Calculated properties

DFT-HSE06 gives Mo at the In position (MoIn) in w-indium(III) nitride (in the q = +3 charge state) (remark: from a small supercell, whose images affect the defect strongly) a Mo self-force constant along the softest principal axis of 38.7 eV/Å², an intermediate principal value of the onsite force-constant tensor Φii of the molybdenum atom of 39.6 eV/Å² and an on-site spring constant k_max of molybdenum in the direction of greatest stiffness of 39.6 eV/Å².